Computed values

## InGa2TeSe2 in P1, P substituting for Se (site 4 of 4), 1 in 12
HSE06+D3(BJ) results
energy of substitution: 1.5 eV

## L12 CrPt3 in Pm-3m, As substituting for Cr, 1 in 8
r²SCAN results
remark: doubtful
energy of substitution: 1.4 eV